Calculated properties

Within DFT-HSE06, tetragonal ZrO$_{2}$ in P42/nmc with Al at 6.25% and Gd at 6.25% of the cation sites and O vacancies at 3.12% of the O sites for charge neutrality (stress-free, one quasi-random Zr28Al2Gd2O62 cell) (remark: not checked against measurements) is found to have a min(a$_{pc}$, b$_{pc}$, c$_{pc}$) of 5.074 Å, an intermediate edge length of the pseudocubic cell of 5.119 Å and a largest pseudocubic lattice parameter of 5.137 Å.

the rupture of the Si–Cl bond in SiCl$_{2}$(OH)-Cl by hydrolysis in aqueous medium with HF as promoter (3 further explicit waters, etchant at 1 mol/L, an alternative to the lowest path found, associative path) was studied in LC-ωPBE-D3(BJ)/SMD//B3LYP-D4 (remark: this method missed its lab check), where its effective activation Gibbs energy at 25 °C (maximum rise above the lowest preceding minimum, reactants included) equals 52.6 kJ mol⁻¹.

An O atom (neighbours Ga at 1.83 Å (which has 4 O), Ga at 1.93 Å (5 O), Zn at 1.95 Å (4 O)) in InGaZnO$_{4}$ (amorphous, quench rate = 270 K/ps) (defect-free, quenched sample 4, 1 eV broadening, energy scale calibrated to ZnO's measured peak) was studied in r2SCAN with half a core hole (remark: such values missed their lab check; a learned potential made the glass), where its O K-edge XANES onset energy at σ = 0.25 Mb equals 532.85 eV, its O K-edge XAS centroid (528–548 eV) equals 538.89 eV and its O K-edge absorption peak energy (single peak) equals 535.5 eV.

Within DFT-r2SCAN, wurtzite AlN with Zn on 16.7% of the cation sites and Zr on 16.7% of the cation sites ((0001) film at -2% biaxial strain, one quasi-random Al32Zn8Zr8N48 cell, single domain) (remark: not checked against measurements) is found to have an elastic stiffness constant C$_{11}$ of 332 GPa, an elastic stiffness constant C$_{12}$ of 157 GPa, an elastic stiffness constant C$_{13}$ of 125 GPa, an elastic stiffness constant C$_{33}$ of 313 GPa and an elastic stiffness constant C$_{44}$ of 82 GPa.

A C atom (in C6H10; bonded to 2 H and 2 C; one of 2 alike) of reacted 3-hexyne (inserted into a surface Si-O bond) on dehydrated a-SiO$_{2}$ (strained, exposed Si sites, 1.4 free OH nm⁻²) (coverage 0.69 per nm²) was studied in PBEsol ΔSCF on r2SCAN+rVV10 geometries (remark: its lab check passed, but had no case like this; one small patch, and a learned potential made the glass; the surface is metastable, as it has a lower form; other products may be lower), where its C 1s BE (vs. E$_{vac}$ of the adsorbate-free surface, one-point calibration to experiment) equals 290.61 eV.

Within r2SCAN-D4//ωB97X-D3(BJ), gaseous RuBr2(CO) (name: dibromo(carbonyl)ruthenium) (remark: not checked against measurements; a ground state's spin is unsure) is found to have an adiabatic ionization potential of 8.80 eV.

Within DFT (LDA), perovskite-phase SrTiO$_{3}$ with Zr occupying 1 of the Ti sites in 4 formula units ((111) film at 0% biaxial strain, space group P1, pseudocubic axes a ≤ b ≤ c) (remark: the same calculation in r2SCAN+rVV10 missed its lab check; for one orientation of the dopants; the cell is polar, so this may be a frozen ferroelectric's response; r2SCAN+rVV10 missed a lab check of how strain shifts anatase's soft mode; omits the quantum motion that keeps real SrTiO3 non-polar) is found to have a soft-mode frequency along the a axis of 87 cm⁻¹, a soft-mode frequency (E ∥ b) of 91 cm⁻¹, a c-axis soft-mode frequency of 53 cm⁻¹, a fraction of the a-axis ionic permittivity due to the soft mode of 0.69, a soft-mode fraction of the ionic dielectric constant along b of 0.46 and a soft-mode dielectric strength normalised to the sum over all polar phonons (E ∥ c) of 0.15.

Within PBE0-D3(BJ)//ωB97X-D3(BJ), the gas-phase dissociative ionization e⁻ + SbMe2(NHMe) → SbMe(NHMe)⁺ + CH3 + 2 e⁻ (remark: not checked against measurements) is found to have a thermochemical onset at 0 K of 8.94 eV.

One impact of a neutral 42 eV Ar atom on (0001) face of graphite (incident along the normal, aimed at a point 0.1 Å from the middle of the widest gap between the top atoms, on a line that passes 1.32 Å from C at the top and 1.36 Å from C at the top, slab at 0 K, at the moment of the greatest force on the projectile) was studied in DFT-r2SCAN (remark: not checked against measurements; one trajectory, not a mean), where its PE vs. resting slab + distant projectile equals 21.24 eV.

one added water molecule (whole or as two hydroxyls) in amorphous In-Zn oxide (In:Zn = 1:5) (at a site beside a void where it rests at charge 0 as two hydroxyls, with O bonded to Zn at 2.05 Å, Zn at 2.06 Å, Zn at 2.21 Å, and O bonded to Zn at 1.95 Å, Zn at 2.01 Å, Zn at 2.05 Å) was studied in HSE06 (relaxed in HSE06) (remark: a learned potential made the glass; not checked against measurements, and a related check on crystals missed; one site in one model; includes a lasting rearrangement of the glass), where its energy difference ΔE (two hydroxyls minus intact molecule) equals -0.75 eV.

Within r2SCAN+rVV10, ZrO$_{2}$:La (Pca2₁, 6.25% cation-site substitution, 1.56% of O sites vacant for charge balance) ((111) film at 0% biaxial strain, one quasi-random Zr30La2O63 cell) (remark: not checked against measurements) is found to have a computed energy gap (counting any defect levels) of 3.8 eV.

Within DFT-r2SCAN, Mn on Hf's site in monoclinic HfO2 (space group P21/c) (net spin 3 μB at charge 0 and 4 μB at charge -1) (remark: the host also self-traps holes; such values missed their lab check) is found to have an emission FWHM at 0 K for hole capture in charge state -1 of 0.51 eV.

Within transition-state theory on optB88-vdW//r2SCAN+rVV10, the reaction WF6 → WF5* + F* at a full inhibitor layer of aniline (bound by aniline → C6H6N* + ½ H2; 4.5 per nm²), less one molecule per cell, on bare TiN(100) (1.78 nm² cell, gas at 10 Pa) (remark: not checked against measurements; from a constrained structure, not a true saddle; the adsorbed precursor is ionized, so this holds only at about one per cell; the rate leaves out the wait in a deeper state, so may be far too fast; the top may be a constrained point on the way into the layer; with estimated vibrations) is found to have an E$_{a}$(from adsorbed state, 400 °C) in the Arrhenius rate law of 0.28 eV and a log10 of the surface reaction rate constant relative to the adsorbed state, k in s⁻¹, T = 400 °C of 10.1.

the reaction CH3C(N)N* → CH3CN* + N* on Al/Co-terminated CoAl(110) was studied in optB88-vdW//rev-vdW-DF2 (remark: the same calculation in rev-vdW-DF2 missed its lab check), where its activation barrier relative to the adsorbed reactant equals 1.23 eV.

An O atom (bonded to 1 Ga and 3 Zn at 1.90 to 2.03 Å) in amorphous GaZnO_x (Ga/Zn = 1/5) (defect-free, quenched sample 2) was studied in DFT-r2SCAN (remark: such values missed their lab check; a learned potential made the glass), where its ¹⁷O C_Q equals -2.88 MHz and its asymmetry η$_{Q}$ of the quadrupole coupling tensor equals 0.11.

An O atom (bonded to H and C, and to W of the surface) of intact adsorbed MeOH on W(110) (clean surface) (coverage 0.88 per nm²) was studied in RPBE ΔSCF on r2SCAN+rVV10 geometries (remark: its lab check passed, but had no case like this), where its Fermi-referenced O 1s XPS binding energy calibrated to a single measured peak equals 533.55 eV.